Calculated properties

compound & case & method & lowest Wiberg bond order from Ga to the ligand's carbonyl O & highest Wiberg bond order from Ga to the ligand's carbonyl O & lowest Wiberg bond order from Ga to water & highest Wiberg bond order from Ga to water \\
\hline
[Ga(C5H7O2)(H2O)4]²⁺ dissolved in water & octahedral, singlet, ligand bound by 2 carbonyl O; ligand, in any protonation state: acetylacetonate & ωB97M-V/SMD//B3LYP-D4 with no outer waters & 0.48 & 0.49 & 0.37 & 0.38 \\